Calculated properties

formula; symmetry; functional; remark; result
MgSb2Se4; Fd-3m; r2SCAN+rVV10; -; total magnetic moment per atom 0.00 Bohr magnetons per atom
Cs2RhTlH6; Fm-3m; r2SCAN+rVV10; -; total magnetic moment per atom 0.00 Bohr magnetons per atom
monoclinic MoNbLiO6; P2_1, monoclinic; r2SCANh; -; total magnetic moment per atom 0.00 Bohr magnetons per atom
laurionite-type lead hydroxide iodide; -; r2SCAN+rVV10; -; formation enthalpy -1.07 eV/atom
trigonal Mn2MgSb2; P-3m1, trigonal; DFT-r2SCAN; -; "ρ 5.20 g/cm^3; cohesive energy 2.92 eV/atom"
tetragonal In2MoTi2Li; P4/mmm, tetragonal; DFT-r2SCAN; -; "ρ 6.68 g/cm^3; energy relative to the most stable decomposition products 35 meV atom⁻¹; cohesive energy 3.85 eV/atom; D(E_F) 0.58 per eV per atom"
rhombohedral Ag3AsI6; R3, rhombohedral; r2SCAN+rVV10; -; total magnetic moment per atom 0.00 Bohr magnetons per atom
ThNi5H; P3m1; DFT-r2SCAN; the magnetic order is undecided; total magnetic moment per atom 0.06 Bohr magnetons per atom
trigonal IrLiS2; P-3m1, trigonal; DFT-r2SCAN; -; total magnetic moment per atom 0.00 Bohr magnetons per atom
trigonal HfNa2Se3; P-31m, trigonal; r2SCAN+rVV10; -; total magnetic moment per atom 0.00 Bohr magnetons per atom
tetragonal neodymium dititanate; I-42d, tetragonal; DFT-HSE06; 4f levels left out; calculated min. direct gap 4.58 eV
cubic Al12Mo; Im-3, cubic; PBEsol, quasi-harmonic to first order; -; "average α_L (PBEsol, 300–1000 K) 14.1 ppm/K; PBEsol coefficient of linear thermal expansion (CLTE) at room temperature, averaged over the three axes 13.0 ppm/K; average Grüneisen parameter at room temperature (PBEsol) 1.59; thermal pressure coefficient αK_T at room temperature (PBEsol) 3.62 MPa/K"
hexagonal CuYbAs; P6_3/mmc, hexagonal; DFT-PBEsol; -; "PBEsol orientation-averaged coefficient of linear thermal expansion α at room temperature in the full quasiharmonic approximation 15.8 ppm/K; degree of compensation of positive thermal expansion by NTE modes at room temperature, calculated with PBEsol 1 %"
tetragonal calcium pernitride; I4/mmm, tetragonal; PBEsol with the coupling to phonons; -; electronic specific heat coefficient γ 4.13 mJ/(mol K²)
orthorhombic WThB2; Pnma, orthorhombic; DFT-r2SCAN; -; total magnetic moment per atom 0.00 Bohr magnetons per atom
monoclinic HgBi2Se2Br4; C2/m, monoclinic; DFT-r2SCAN; -; total magnetic moment per atom 0.00 Bohr magnetons per atom